DFT results

Task: estimate the r2SCAN+D4 result for a Si-for-Bi substitution (SiBi) in cubic BiK3 (Fm-3m, cubic) (substituted fraction x = 1/8).
Answer: ΔE_sub 3.1 eV

Task: estimate the HSE06 result for Zn3MgS3Se(11-20) surface (P3m1, trigonal) (7.8 Å thin film).
Answer: theoretical Eg 3.6 eV

Task: estimate the WC result for the (11-20) surface of Rh3Zn2Sb (P-3m1) (6.5 Å film).
Answer: work function 4.5 eV

Task: estimate the DSH result for Sn2ZrHfS8 (C2/m, monoclinic).
Answer: theoretical maximum gap around the Fermi energy 1.468 eV and theoretical E_gap (HOMO-LUMO) 1.468 eV

Q: What does LDA give for a Sc-for-Zr substitution (ScZr) (7-fold site) in Pb3InZr5 (P63/mcm, hexagonal) (substituted fraction x = 1/20) (remark: doubtful: it includes the strain energy of another functional's geometry)?
A: The ΔE_sub is -0.2 eV.

Task: estimate the HISS+SOC result for a sheet of Li2TeCl6 (P-31m) (2 layers).
Answer: electron band mass 1.43 m_0

Task: estimate the mBEEF result for PdRb2SSe(100) surface (Imm2, orthorhombic) (5.6 Å thin film).
Answer: theoretical Eg 0.0 eV

Q: What does SCAN+rVV10 give for Ga5Al3P4As4 (P-1, triclinic) (remark: doubtful: it includes the strain energy of another functional's geometry)?
A: The formation energy from the elements is -0.1 eV atom⁻¹.

Q: What does HSE06 give for MnK2H6 (Fm-3m, cubic)?
A: The mean atomic volume is 15 Å3/atom.

Task: estimate the LDA result for a neutral Ag vacancy defect (VAg) (site 6 of 8) in In3CuAg8 (P3m1, trigonal) (pure-element reservoirs, 48-atom supercell) (remark: doubtful: it includes the strain energy of another functional's geometry).
Answer: defect formation enthalpy ΔHf 0.8 eV

Q: What does r²SCAN give for Bi3Pt4SbSe4 (Cm, monoclinic)?
A: The mean atomic volume is 24 Å3/atom.

Q: What does LDA give for Au substituting for Si in Co2Si (Pnma) (1 in 8)?
A: The density of electronic states g(E) within roughly 0.4 eV on either side of the Fermi level is 1.190 states/eV per atom, the spin polarisation near the Fermi level is -19.83 %, the net magnetic moment of the simulation cell (spin only) is 7.336 μB and the largest on-site spin moment is 0.882 μB.

Task: estimate the vdW-DF2 result for the neutral P self-interstitial (P_{i}) in In3P2Sb (P3m1, trigonal) (48-site supercell) (remark: doubtful: the moment doesn't fit the electron count, so bands are partly filled on this k-mesh).
Answer: net magnetic moment of the simulation cell (spin only) 0.555 μB and largest on-site spin moment 0.155 μB

Task: estimate the HISS result for ULi2Br6 (C2/m, monoclinic).
Answer: theoretical Eg 4.2 eV

Task: estimate the HSE06 result for the (110) surface of Y2InN (Cmcm) (10.3 Å film) (remark: doubtful: it includes the strain energy of another functional's geometry).
Answer: γ_surf 1.3 J m-2

Q: What does r²SCAN give for a neutral Ga vacancy defect (VGa) (site 1 of 2) in Ga2Zn3Se6 (R3, rhombohedral) (pure-element reservoirs, 44-atom supercell)?
A: The defect formation enthalpy ΔHf is 4.6 eV.